Formula  Case  Theory  Remark  E_B(F 1s) (adsorbate-free surface E_vac = 0, calibrated to one experimental line) [eV]
bare m-HfO2(001) surface  F atom (bonded to C, and to Hf of the surface) of intact adsorbed hexafluoroacetylacetone (enol), coverage 0.95 per nm²  r2SCAN ΔSCF on r2SCAN+rVV10 geometries  its lab check passed, but had no case like this; the surface is metastable, as it has a lower form; at best metastable, as a reacted form is lower; a bond of the surface opens  693.93